DFT results

| Compound | Case | Theory | P K-edge energy at the first inflection point (full core hole) [eV] | Energy of the first absorption maximum at the phosphorus K edge in the full-core-hole (FCH) approximation [eV] | Cross-section σ at the first phosphorus K-edge NEXAFS peak with a full 1s hole [Mb] | P K-edge XAS energy at maximum intensity, E_max (FCH) [eV] |
|---|---|---|---|---|---|---|
| beta-Zr2O(PO4)2 | element: P, hole: whole | r²SCAN, with a whole hole | 2149.9 | 2153.1 | 0.587 | 2153.1 |